The (100) facet of Hf2NiZnN [No. 129] (film thickness 11.9 Å) was studied in r²SCAN, where its computed band gap equals 0.00 eV.

A Sb(Se) center (site 6 of 8) in a sheet of HfPt4S2Se8 (substitution level 1/16) was studied in r²SCAN (remark: doubtful), where its work function equals 5.64 eV.

Within PBEsol, a neutral H(i) center in TaNbC2 [No. 2] (32-atom host supercell) is found to have a density of states within about 0.4 eV of the Fermi level of 0.315 states/eV per atom.

Within HSE06, the (110) facet of Sc2Zr2O7 [No. 12] (film thickness 15.8 Å) (remark: doubtful: the cells may differ in a second way, such as a distortion that only some of them made, so their differences needn't come from the stated change) is found to have a computed band gap of 5.55 eV.